Computed values

hexagonal AlNiZnHf (space group P6_3mc) was studied in HSE06, where its calculated band gap equals 0.00 eV.
Within r2SCAN+D3(BJ), SrCaMgP2 (space group Cmc21) is found to have a calculated band gap of 1.50 eV.
triclinic Tl2Au2I3Br5 (space group P1) was studied in HSE06, where its calculated band gap equals 1.03 eV.
Within r2SCAN, monoclinic ordered Cs0.4Na0.6H (space group C2/m) is found to have a calculated band gap of 3.35 eV.
BaSrHgSb2 (space group Cmc21) was studied in MS-B86bl, where its calculated band gap equals 0.22 eV.
monoclinic TlKCs2F4 (space group Cm) was studied in r2SCAN-L, where its calculated band gap equals 4.23 eV.
Zn2SnSiAs4 (space group I-42m) (+1.6% biaxial strain in the (001) plane) was studied in AK13, where its calculated band gap equals 0.66 eV.
Within HSE06, tetragonal AgRhMg6 (space group I4/mmm) is found to have a calculated band gap of 0.00 eV.
Within HSE06, CdSbP (space group I212121) is found to have a calculated band gap of 0.49 eV.
Sr2ScAlO6 (space group Fm-3m) was studied in rSCAN, where its calculated band gap equals 0.00 eV.
cubic CoV (space group Pm-3m) was studied in mTASK, where its calculated band gap equals 0.00 eV.
monoclinic AsFCl2 (space group Cm) (at p = 6 GPa) was studied in HSE06+D3(BJ), where its calculated band gap equals 3.98 eV.
Within r2SCAN+rVV10, antiperovskite PbSr3O (-2% equibiaxial strain in (110)) is found to have a calculated band gap of 0.00 eV.
Within PBEsol, orthorhombic Ag3Zn3Pd2La4 (space group Fmm2) is found to have a calculated band gap of 0.00 eV.
monoclinic Al2In4NSb2As3 (space group Pm) was studied in r2SCAN+D4, where its calculated band gap equals 0.00 eV.
orthorhombic HgLi2SiSe2Te2 (space group Fmm2) (+1.2% shear deformation between [010] and [100]) was studied in LMBJ, where its calculated band gap equals 1.22 eV.
Within SOGGA11, trigonal PdV2SrSe8 (space group P-3) is found to have a calculated band gap of 0.29 eV.
In experiments on BeO (wurtzite, P63mc), the band gap is 10.5 eV (approximate value). beta-BeO was studied in PBEsol+D3(BJ), where its calculated band gap equals 7.04 eV.
Within PBEsol, triclinic ZnMgSi2SbP3 (space group P1) is found to have a calculated band gap of 0.84 eV.
Within MGGAC, trigonal ordered Si0.5Ge0.25Sn0.25 (space group P3m1) (-1% equibiaxial strain in (10-10)) is found to have a calculated band gap of 0.16 eV.
Within HSEsol, tetragonal RhCaN (space group P4/mmm) is found to have a calculated band gap of 0.00 eV.
Within PBEsol+DMFT, cubic SnNi4SiO8 (space group F-43m) is found to have a calculated band gap of 3.60 eV.
Within r2SCAN, Hf4InPtN2 (space group P-6m2) is found to have a calculated band gap of 0.00 eV.
Within DD-r2SCANH, orthorhombic ZnMgSSe (space group Pmm2) is found to have a calculated band gap of 3.77 eV.